At the ωB97M-V/SMD//B3LYP-D4 level, Ge-Si bond oxidation in an aqueous medium with HO2⁻ as the oxidant (SiGe represented by a Ge(SiH3)(OH)F-SiH3 cluster) (3 additional explicit water molecules, 1 M etchant, stepwise oxidation) (remark: this method missed its lab check; ωB97M-V's barriers for Ge and SiGe are far above those from measured etch rates) shows a gas-phase electronic part of the Gibbs energy barrier at 25 °C of 66.6 kJ/mol, a continuum solvation part of the Gibbs energy barrier at 25 °C of -7.0 kJ/mol, a zero-point part of the Gibbs energy barrier at 25 °C of -6.0 kJ/mol, a thermal enthalpy part of the Gibbs energy barrier at 25 °C of 0.1 kJ/mol and an entropic (-TΔS) part of the Gibbs energy barrier at 25 °C of 0.6 kJ/mol.
According to ωB97M-V/SMD//B3LYP-D4, aqueous HO2⁻ oxidation of the Ge–Si bond in SiGe below its native oxide (modeled by the cluster Ge(OSiH3)3-SiH3) (3 additional explicit water molecules, 1 M etchant, stepwise oxidation) (remark: this method missed its lab check; another path, with a much lower barrier, may be taken instead; ωB97M-V's barriers for Ge and SiGe are far above those from measured etch rates) has a gas-phase electronic part of the Gibbs energy barrier at 25 °C of 87.7 kJ/mol, a continuum solvation part of the Gibbs energy barrier at 25 °C of -14.8 kJ/mol, a zero-point part of the Gibbs energy barrier at 25 °C of -7.8 kJ/mol, a thermal enthalpy part of the Gibbs energy barrier at 25 °C of 0.7 kJ/mol and an entropic (-TΔS) part of the Gibbs energy barrier at 25 °C of -0.7 kJ/mol.
According to ωB97M-V/SMD//B3LYP-D4, H3O⁺-assisted Ge–O cleavage by aqueous HF in Ge(OH)F2-OSiH3 (a cluster model of oxidized SiGe) (3 additional explicit water molecules, 1 M preassociated etchant, associative pathway) (remark: this method missed its lab check) has a gas-phase electronic part of the Gibbs energy barrier at 25 °C of -31.8 kJ/mol, a continuum solvation part of the Gibbs energy barrier at 25 °C of 85.4 kJ/mol, a zero-point part of the Gibbs energy barrier at 25 °C of -6.9 kJ/mol, a thermal enthalpy part of the Gibbs energy barrier at 25 °C of 1.0 kJ/mol and an entropic (-TΔS) part of the Gibbs energy barrier at 25 °C of -5.0 kJ/mol.
According to ωB97M-V/SMD//B3LYP-D4, the acid hydrolysis of the Si-O bond in SiH3-OH by aqueous H3O⁺ (3 extra explicit H2O, [etchant] = 1 M, associative pathway) (remark: this method missed its lab check; probably too high, as the hydronium must stay beside the bond) has a gas-phase electronic part of the Gibbs energy barrier at 25 °C of -53.6 kJ/mol, a continuum solvation part of the Gibbs energy barrier at 25 °C of 42.1 kJ/mol, a zero-point part of the Gibbs energy barrier at 25 °C of 12.8 kJ/mol, a thermal enthalpy part of the Gibbs energy barrier at 25 °C of -0.8 kJ/mol and an entropic (-TΔS) part of the Gibbs energy barrier at 25 °C of 46.0 kJ/mol.
According to ωB97M-V/SMD//B3LYP-D4, the aqueous cleavage of the Si-As bond of SiH2(OH)-AsH2 (a cluster model of arsenic-doped silicon) by water (helped by NH3) (3 extra explicit H2O, [etchant] = 1 M, associative pathway) (remark: this method missed its lab check) has a gas-phase electronic part of the Gibbs energy barrier at 25 °C of 23.0 kJ/mol, a continuum solvation part of the Gibbs energy barrier at 25 °C of -24.5 kJ/mol, a zero-point part of the Gibbs energy barrier at 25 °C of 2.8 kJ/mol, a thermal enthalpy part of the Gibbs energy barrier at 25 °C of -1.2 kJ/mol and an entropic (-TΔS) part of the Gibbs energy barrier at 25 °C of 52.9 kJ/mol.
At the ωB97M-V/SMD//B3LYP-D4 level, the aqueous cleavage of the Ge-H bond of GeH2(GeH3)-H (a cluster model of germanium) by F⁻ with NH4⁺ (adduct-free direct pathway, 1 M etchant as a preformed complex, 3 added explicit waters) (remark: this method missed its lab check; ωB97M-V's barriers for Ge and SiGe are far above those from measured etch rates) shows a gas-phase electronic part of the Gibbs energy barrier at 25 °C of 103.2 kJ/mol, a continuum solvation part of the Gibbs energy barrier at 25 °C of 1.6 kJ/mol, a zero-point part of the Gibbs energy barrier at 25 °C of -4.1 kJ/mol, a thermal enthalpy part of the Gibbs energy barrier at 25 °C of 2.5 kJ/mol and an entropic (-TΔS) part of the Gibbs energy barrier at 25 °C of 43.3 kJ/mol.
At the ωB97M-V/SMD//B3LYP-D4 level, the aqueous cleavage of the Si-N bond of Si(NH2)2(OH)-N(SiH3)2 (a cluster model of silicon nitride) by HF2⁻ with NH4⁺ (3 further explicit waters, etchant at 1 mol/L, its parts already together, associative path) (remark: this method missed its lab check; probably overstates the barrier, as another protonated group would leave first; another path, with a much lower barrier, may be taken instead; ωB97M-V's Si-N barriers are far below those from measured etch rates) shows a gas-phase electronic part of the Gibbs energy barrier at 25 °C of 87.3 kJ/mol, a continuum solvation part of the Gibbs energy barrier at 25 °C of -3.7 kJ/mol, a zero-point part of the Gibbs energy barrier at 25 °C of -9.9 kJ/mol, a thermal enthalpy part of the Gibbs energy barrier at 25 °C of -4.8 kJ/mol and an entropic (-TΔS) part of the Gibbs energy barrier at 25 °C of 12.2 kJ/mol.
At the ωB97M-V/SMD//B3LYP-D4 level, Si–O bond cleavage in SiH2(GeH3)-OH (a cluster model of SiGe) by H3PO4 in aqueous solution (3 additional explicit water molecules, 1 M etchant, direct pathway without adduct formation) (remark: this method missed its lab check) shows a gas-phase electronic part of the Gibbs energy barrier at 25 °C of 23.5 kJ/mol, a continuum solvation part of the Gibbs energy barrier at 25 °C of -9.9 kJ/mol, a zero-point part of the Gibbs energy barrier at 25 °C of 0.9 kJ/mol, a thermal enthalpy part of the Gibbs energy barrier at 25 °C of -2.2 kJ/mol and an entropic (-TΔS) part of the Gibbs energy barrier at 25 °C of 55.1 kJ/mol.